First-principles data

## Cr4InAlC2 (space group P-6m2)
BEEF-vdW results
remark: doubtful: it includes the strain energy of another functional's geometry
formation energy from the elements: -0.03 eV atom⁻¹

## YTa7Se4 (space group Imm2), far configuration
r2SCAN+D3(BJ) results
average DOS within approximately ±0.4 eV of the Fermi level: 0.437 states/eV per atom
pair binding energy (negative = bound): -2.943 eV

## YCu6O8Cl (space group Fm-3m), V_Cu[0] center, periodic cell with 32 atoms
DFT-PBEsol results
average DOS within approximately ±0.4 eV of the Fermi level: 0.461 states/eV per atom

## (110) Mg4ScSe5 surface (space group I4/mmm), 10.8 Å thin film
SOGGA results
average DOS within approximately ±0.2 eV of the Fermi level: 0.316 states/eV per atom

## Ru3CuAl6 (space group Amm2)
MACE-MPA-0 (machine-learned potential) results
formation energy from the elements: -0.57 eV atom⁻¹

## (110) CaLa2Pt2PdSn3 surface (space group Amm2), 7.9 Å thin film
r2SCAN+SOC results
remark: doubtful
average DOS within approximately ±0.2 eV of the Fermi level: 0.496 states/eV per atom

## La2Zn4InGa3 (space group P-4m2), V_Zn[0] center (site 1 of 3), periodic cell with 30 atoms
DFT (r2SCAN) results
mean outward relaxation of the nearest neighbours around the defect: -0.089 Å
largest host-atom relaxation distance: 0.107 Å

## RhCoZnAl (space group F-43m)
DFT (r2SCAN) results
atomic volume: 12.4 A^3/atom

## Hf2RuSi2 (space group P4/mbm), Ru_Si[0] center, 30-atom supercell, referenced to the pure elements
hybrid DFT (HSE06) results
remark: doubtful: it includes the strain energy of another functional's geometry
formation energy: 2.53 eV

## CrPd2O6 (space group C2/m), 2D sheet, 1-layer
N12 results
maximum local spin moment: 1.950 Bohr magnetons

## Ga3AlN4 (space group Pmm2), Si_N center (next to 1 Al and 3 Ga), 1 in every 16 substituted
DFT (LDA) results
cell spin magnetic moment: 0.987 Bohr magnetons
maximum local spin moment: 0.189 Bohr magnetons

## SnGeO2 (space group P4/nmm), Sn_i[0] center, 32-atom supercell, referenced to the pure elements
rVV10 results
formation energy: 4.30 eV